compound & symmetry & case & functional & remark & result \\
\hline
Cr3B4 & Immm & - & DFT (r2SCAN) & - & density of states within about 0.2 eV of the Fermi energy 0.589 states/eV per atom \\
(10$\bar{1}$0)-oriented hexagonal Na$_{3}$Bi surface & P6$_{3}$/mmc, No. 194 & 4.7 Å film & LAK & doubtful: it includes the strain energy of another functional's geometry & specific surface energy 0.45 J m-2 \\